Ru3Ta(10-11) surface [P-6m2, hexagonal], top layer Ru, then Ta; r2SCAN meta-GGA; work function Φ: 4.55 eV
Pd4TiZr2As4(10-1) surface [Pm, monoclinic], top layer half a layer of As, then Pd, Pd, As and Pd; r2SCAN meta-GGA; work function Φ: 4.76 eV
MgIn3 [Pm-3m], (100) surface, ending in MgIn over 2 In; r2SCAN meta-GGA; work function Φ: 3.95 eV
Sb3Se4 [C2/m], (001) surface, ending in Se over Sb; r2SCAN+rVV10; work function Φ: 4.67 eV
PbHgSr(10-12) surface [P6_3mc, hexagonal], top layer Pb, then Hg and 2 Sr; r2SCAN meta-GGA; work function Φ: 3.64 eV
Zr5C3As2(0001) surface [R-3m, rhombohedral], top layer half a layer of As, then Zr and C; r2SCAN meta-GGA; work function Φ: 5.57 eV
μ-Fe6Ta7(0001) surface, top layer Ta, then Ta and Ta; r2SCAN meta-GGA; work function Φ: 4.33 eV
MoRh2O6(110) surface [P4_2/mnm, tetragonal], top layer O (out of 3 O), then 2 O (out of 3 O) and Rh4Mo2O6; r2SCAN meta-GGA; work function Φ: 6.06 eV
IrRhZr4(110) surface [I422, tetragonal], top layer Zr, then RhIr; r2SCAN meta-GGA; work function Φ: 3.47 eV
Cr5Se8(20-1) surface [C2/m, monoclinic], top layer Se, then Cr, Se and Se; r2SCAN meta-GGA; work function Φ: 5.64 eV
PdZrHfMg(100) surface [P4mm, tetragonal], top layer ZrPd, then MgHf; r2SCAN meta-GGA; work function Φ: 3.71 eV
Al7Cu5Ca(110) surface [Imm2, orthorhombic], top layer half a layer of Al, then Al and Cu3Al; r2SCAN meta-GGA; work function Φ: 4.35 eV